Computed values

Crystal, Case, Method, Remark, "Reaction energy referenced to isolated reactants, with the products fully separated [eV]"
SiO2 on Si(001), "Si dangling bond (backed by three Si, a centre of the Pb family) near the interface, 0.9 Å into the Si from interface 1, total charge 0, reaction: Si• + H2 → Si-H + H", HSE06 hybrid DFT, one path at one site in one model; this method missed its lab check, 1.04